According to rMS-RPBEl, Cs4HF2Br in Pmmm (remark: doubtful: it includes the strain energy of another functional's geometry) has an energy of mixing from Cs4H3Br and Cs4F3Br in the Pmmm structure of 15.64 meV/atom.

According to HSE06, a silicon-on-tin substitution in SnHgAg2Se4 in Pmn21 (1-in-4 replacement) has a calculated widest gap near the Fermi level of 0.596 eV and a calculated gap between filled and empty levels of 0.596 eV.

According to r2SCAN, Al3Ga4ZnCa2 in C222 has a lattice constant a of 5.999 Å, a lattice constant b of 6.023 Å and a lattice constant c of 10.92 Å.

At the HSE06 level, the (110) surface of Fe2CoPt2Ni in P4mm (5.6 Å film) shows a calculated band gap of 0.00 eV.

At the r2SCAN level, neutral antisite zirconium on the nickel sublattice (6-fold site) in Ni8ZrLaB2 in P6/mmm (36-atom supercell, referenced to the pure elements) shows a formation energy of 0.19 eV.

At the r2SCAN level, the (001) surface of La3NPBi in P21/m (film 9.3 angstroms in thickness) shows a mean distance to the nearest neighbour of 2.636 Å, a distance between the film's outermost nuclei of 6.497 Å and a shortest distance between two atoms of 2.170 Å.

According to HISS, a (001) film of Ni2PtF8 (about 8 Å thick (on the ordered crystal's own axes), with H for the outermost F) has a calculated band gap of 5.96 eV.

At the HSE06 level, neutral antisite lithium on the sulfur sublattice in dilithium sulfate (Li2SO4) in Cmcm (42-atom supercell, referenced to the pure elements) (remark: doubtful: it includes the strain energy of another functional's geometry) shows a formation energy of 11.26 eV.

At the PBEsol level, the (10-10) surface of Ag3Pt2Sc3 in P-62m (film 12.5 angstroms in thickness) shows a surface energy of 1.84 J/m2.

At the HSEsol level, the (10-10) surface of Al2GaP3 in P31m (film 11.6 angstroms in thickness) shows a calculated smallest direct gap of 2.438 eV.

According to PBEsol, Sn substituting for Sb (site 1 of 2) in Ga4PAs2Sb in P3m1 (1 in 6) has a substitution energy of 0.39 eV.

At the r2SCAN level, the (10-11) surface of Al4Rh3 in R-3m (film 10.7 angstroms in thickness) shows a surface energy of 1.96 J/m2.

According to HSE06, the (110) surface of ordered Rb0.2Na0.8I in C2/m (film 8.8 angstroms in thickness) has a surface energy of 0.18 J/m2.

According to rVV10, a silver-on-copper substitution in CuCoF6 in C2/m (1-in-4 replacement) has a density of states within about 0.4 eV of the Fermi level of 0.598 states/eV per atom, a spin polarisation near the Fermi level of -46.40 % and a largest spin moment on one atom of 2.403 μB.

According to SevenNet-l3i5 (machine-learned potential), Lu4Ba3O9 in R32 has a bulk modulus of 107 GPa.

According to r2SCAN, the (010) surface of CuPt2Co2 in Imm2 (film 7.2 angstroms in thickness) has a work function of 4.90 eV.

At the MS1 level, SrAsF in Cmcm shows a density of states within about 0.4 eV of the Fermi level of 0.157 states/eV per atom.

According to PBEsol, Ga2I3 in P21/c has a shortest distance between two atoms of 2.402 Å.

According to PBEsol, the (100) surface of Zn3Rh4Sb in I4/mmm (film 4.3 angstroms in thickness) has a work function of 4.77 eV.

At the HSE06 level, neutral antisite hafnium on the zirconium sublattice (next to 2 C and 4 N) in Zr3Hf3CN3 in P1 (30 atoms per supercell) shows a density of states within about 0.4 eV of the Fermi level of 0.396 states/eV per atom.

According to LDA, TaV3Se10 in Pm (remark: doubtful: it includes the strain energy of another functional's geometry) has an energy of mixing from V2Se5 and Ta2Se5 in the Pmmn structure of 2.928 meV/atom.

According to HSE06, the (100) surface of orthorhombic YFO in Pnma (film 5.5 angstroms in thickness) (remark: doubtful: the run may have ended in a false, metastable or unconverged electronic or spin state) has a largest spin moment on one atom of 2.569 μB.

According to HSE12, the (110) surface of ordered Fe2Ga0.5Al2.5 in P4/mmm (film 6.2 angstroms in thickness) has a magnetic moment of 1.02 μB/atom.

According to LDA, Hf3TaS2Te5Se in Pm has a density of states within about 0.4 eV of the Fermi level of 0.406 states/eV per atom.

According to PBEsol, the (100) surface of Ag2HgSiSe4 in I-42m (8.8 Å film) has a surface energy of 0.46 J/m2.

According to HSE06+D3, a cadmium-on-zinc substitution in ZnBeI4 in I222 (1-in-8 replacement) has a calculated widest gap near the Fermi level of 4.310 eV and a calculated gap between filled and empty levels of 4.310 eV.

At the r2SCAN level, the (110) surface of Al5Ni2Pt2Ru in P4mm (film 6.4 angstroms in thickness) shows a work function of 4.82 eV.

At the r2SCAN+SOC level, Al12Ga3Zn in P4/mmm (remark: doubtful) shows a density of states within about 0.4 eV of the Fermi level of 0.397 states/eV per atom.

At the r2SCAN level, a nickel-on-zinc substitution in ordered Mg2.5Zn0.5Ag in Pbam (1-in-4 replacement) shows a density of states within about 0.4 eV of the Fermi level of 0.300 states/eV per atom.

At the HISS level, the (001) surface of Zn5MnHf6 in Immm (film 13.7 angstroms in thickness) (remark: doubtful: it includes the strain energy of another functional's geometry) shows a surface energy of 2.02 J/m2.

At the PET-OMAD-S (machine-learned potential) level, a neutral Sr vacancy in SrPd2Au4 in I4/mmm (28-atom cell, from the pure elements) shows a formation energy of 3.60 eV.

According to rev-vdW-DF2, a neutral phosphorus vacancy (site 3 of 4) in ordered AlP0.8Sb0.2 in Cm (30-atom supercell, referenced to the pure elements) (remark: doubtful: it includes the strain energy of another functional's geometry) has a formation energy of 4.16 eV.